DFT-PBEsol run on Mg3HgO2S2 [C2] finished: longitudinal speed of sound in a polycrystal = 4.967 km/s, transverse speed of sound in a polycrystal = 2.260 km/s, elastic Debye temperature = 292.7 K
PET-OMat-S (machine-learned potential) run on Ga6Al2P4Sb3As [Cm] finished: longitudinal speed of sound in a polycrystal = 4.938 km/s, transverse speed of sound in a polycrystal = 2.869 km/s, elastic Debye temperature = 327.1 K
DFT-HSE06 run on NbVAu [Cmmm] finished: longitudinal speed of sound in a polycrystal = 4.885 km/s, transverse speed of sound in a polycrystal = 2.383 km/s, elastic Debye temperature = 316.4 K
MACE-MPA-0+D3(BJ) (machine-learned potential) run on Ga3Al2As3PSb [C2] finished: longitudinal speed of sound in a polycrystal = 5.175 km/s, transverse speed of sound in a polycrystal = 2.747 km/s, elastic Debye temperature = 320.0 K
DFT-PBEsol run on SrCa3Pt2Pd [R3m] finished: longitudinal speed of sound in a polycrystal = 3.513 km/s, transverse speed of sound in a polycrystal = 1.867 km/s, elastic Debye temperature = 214.7 K
DFT-PBEsol run on ScMnPt2 [I4/mmm] finished: longitudinal speed of sound in a polycrystal = 4.554 km/s, transverse speed of sound in a polycrystal = 2.393 km/s, elastic Debye temperature = 319.2 K
DFT-PBEsol run on CoNi2Cu [P4/mmm] finished: longitudinal speed of sound in a polycrystal = 6.100 km/s, transverse speed of sound in a polycrystal = 3.281 km/s, elastic Debye temperature = 496.5 K
DFT-PBEsol run on YLuH2O2S2 [Pm] finished: longitudinal speed of sound in a polycrystal = 4.849 km/s, transverse speed of sound in a polycrystal = 2.538 km/s, elastic Debye temperature = 345.6 K
DFT-PBEsol run on MgNiN [P4/mmm] finished: longitudinal speed of sound in a polycrystal = 7.064 km/s, transverse speed of sound in a polycrystal = 3.930 km/s, elastic Debye temperature = 579.0 K
DFT-HSE06 run on zinc-blende ScN [F-43m] finished: longitudinal speed of sound in a polycrystal = 8.031 km/s, transverse speed of sound in a polycrystal = 3.849 km/s, elastic Debye temperature = 529.9 K; vs expt.: ScN (Fm-3m): Debye temperature = 721 K
DFT-r2SCAN run on Cr3Au5 [Cmmm] (remark: not the ground state) finished: longitudinal speed of sound in a polycrystal = 3.437 km/s, transverse speed of sound in a polycrystal = 1.484 km/s, elastic Debye temperature = 193.8 K
DFT-PBEsol run on Mg6STeSe4 [C2/m] finished: longitudinal speed of sound in a polycrystal = 5.376 km/s, transverse speed of sound in a polycrystal = 3.200 km/s, elastic Debye temperature = 384.4 K
SevenNet-0 (machine-learned potential) run on LiFe3C [Pm-3m] finished: longitudinal speed of sound in a polycrystal = 6.482 km/s, transverse speed of sound in a polycrystal = 3.543 km/s, elastic Debye temperature = 530.0 K
MACE-MPA-0 (machine-learned potential) run on Zr3Zn2O [P4132] finished: longitudinal speed of sound in a polycrystal = 5.429 km/s, transverse speed of sound in a polycrystal = 2.940 km/s, elastic Debye temperature = 383.2 K
DFT-PBEsol run on BaSrCuSi2O7 [P21] finished: longitudinal speed of sound in a polycrystal = 5.758 km/s, transverse speed of sound in a polycrystal = 3.060 km/s, elastic Debye temperature = 418.7 K
DFT-PBEsol run on La8Bi2As3PTe2 [C2/m] finished: longitudinal speed of sound in a polycrystal = 4.056 km/s, transverse speed of sound in a polycrystal = 2.284 km/s, elastic Debye temperature = 241.3 K
PET-MAD-S 1.6 (machine-learned potential) run on Sc6Sn2N [Fm-3m] finished: longitudinal speed of sound in a polycrystal = 4.908 km/s, transverse speed of sound in a polycrystal = 2.549 km/s, elastic Debye temperature = 313.0 K
PET-OMat-S (machine-learned potential) run on PdPS [P213] finished: longitudinal speed of sound in a polycrystal = 5.259 km/s, transverse speed of sound in a polycrystal = 2.646 km/s, elastic Debye temperature = 344.4 K
DFT-r2SCAN run on Sn3Si2GeN8 [Cm] finished: longitudinal speed of sound in a polycrystal = 7.745 km/s, transverse speed of sound in a polycrystal = 4.328 km/s, elastic Debye temperature = 645.3 K
DFT-PBEsol run on W2AlGe3 [Amm2] finished: longitudinal speed of sound in a polycrystal = 5.740 km/s, transverse speed of sound in a polycrystal = 3.501 km/s, elastic Debye temperature = 468.1 K